Simulation summary

Compound; Space group; System; Theory; Result
WMoSSe₃; Pm; +1.6% uniaxial strain along [010], other dimensions held; r2SCAN+D3(BJ); "hole eff. mass (directional harmonic avg.) 0.819 m0; strain energy 2.964 meV per atom; tension-positive uniaxial stress 3.091 GPa"
ScBiO₄; Cmmm; at 4 GPa; r2SCAN meta-GGA; hole eff. mass (directional harmonic avg.) 1.610 m0